At the PBEsol level, the InAu$_{2}$SnBi(010) surface in C2/m (6.7 Å slab) shows a mean distance to the nearest neighbour of 2.765 Å, a distance between the film's outermost nuclei of 4.710 Å and a shortest distance between two atoms of 2.700 Å. According to r2SCAN, the MgYNiCu(110) surface in F$\bar{4}$3m (4.6 Å slab) has a mean distance to the nearest neighbour of 2.558 Å, a distance between the film's outermost nuclei of 2.850 Å and a shortest distance between two atoms of 2.503 Å. According to HSE06, the ordered In$_{0.25}$Al$_{0.75}$P$_{0.75}$As$_{0.25}$(010) surface in Cm (9.9 Å slab) has a mean distance to the nearest neighbour of 2.377 Å, a distance between the film's outermost nuclei of 8.526 Å and a shortest distance between two atoms of 2.312 Å. According to HSE06, the ScBi$_{2}$S$_{4}$Cl(010) surface in C2/m (9.8 Å slab) has a mean distance to the nearest neighbour of 2.554 Å, a distance between the film's outermost nuclei of 8.694 Å and a shortest distance between two atoms of 2.392 Å. At the r2SCAN level, the (100) surface of SrRh2SiAs in I4mm (6.2 Å film) shows a mean distance to the nearest neighbour of 2.497 Å, a distance between the film's outermost nuclei of 4.787 Å and a shortest distance between two atoms of 2.254 Å. At the r2SCAN level, the Cu$_{8}$GaAl$_{2}$(100) surface in P$\bar{1}$ (7.1 Å slab) shows a mean distance to the nearest neighbour of 2.454 Å, a distance between the film's outermost nuclei of 6.339 Å and a shortest distance between two atoms of 2.374 Å. According to HSE06, the MgLu$_{2}$TiO$_{6}$(11$\bar{2}$0) surface in R$\bar{3}$ (8.1 Å slab) has a mean distance to the nearest neighbour of 1.980 Å, a distance between the film's outermost nuclei of 7.251 Å and a shortest distance between two atoms of 1.820 Å. At the r2SCAN level, the IrPd$_{2}$Te$_{6}$(10$\bar{1}$0) surface in P$\bar{3}$1m (6.2 Å slab) shows a mean distance to the nearest neighbour of 2.628 Å, a distance between the film's outermost nuclei of 3.750 Å and a shortest distance between two atoms of 2.621 Å. According to r2SCAN, the (001) surface of YP5 in P21/m (5.2 Å film) has a mean distance to the nearest neighbour of 2.244 Å, a distance between the film's outermost nuclei of 5.888 Å and a shortest distance between two atoms of 2.116 Å. According to PBEsol, a (110) film of BeSnSb$_{2}$ (≈11-Å-thick layer with the outermost Sb substituted by P, indices in the ordered crystal's lattice basis) has a mean distance to the nearest neighbour of 2.387 Å, a height between the outermost atoms of 8.296 Å and a distance from a replaced site to the nearest atom of the rest of the film of 2.137 Å. According to r2SCAN, the KAu$_{3}$Sn$_{3}$(100) surface in Pmmn (9.3 Å slab) has a mean distance to the nearest neighbour of 2.856 Å, a distance between the film's outermost nuclei of 7.650 Å and a shortest distance between two atoms of 2.717 Å. At the PBEsol level, the NiV$_{2}$S$_{4}$(001) surface in C2/m (15.6 Å slab) shows a mean distance to the nearest neighbour of 2.213 Å, a distance between the film's outermost nuclei of 14.91 Å and a shortest distance between two atoms of 2.107 Å. At the r2SCAN level, the Pt$_{5}$Cu$_{2}$Ga(100) surface in Pbam (5.4 Å slab) shows a mean distance to the nearest neighbour of 2.526 Å, a distance between the film's outermost nuclei of 4.230 Å and a shortest distance between two atoms of 2.454 Å. At the HSE06 level, the AgAlS$_{2}$(010) surface in Pna2$_{1}$ (7.9 Å slab) shows a mean distance to the nearest neighbour of 2.279 Å, a distance between the film's outermost nuclei of 6.975 Å and a shortest distance between two atoms of 2.130 Å. At the HSE06 level, the (010) surface of Cu2HgSiSSe3 in Cm (8.0 Å film) shows a mean distance to the nearest neighbour of 2.283 Å, a distance between the film's outermost nuclei of 8.114 Å and a shortest distance between two atoms of 2.166 Å. According to PBEsol, the PbO$_{2}$(001) surface in Pnnm (8.5 Å slab) has a mean distance to the nearest neighbour of 2.107 Å, a distance between the film's outermost nuclei of 7.085 Å and a shortest distance between two atoms of 2.047 Å.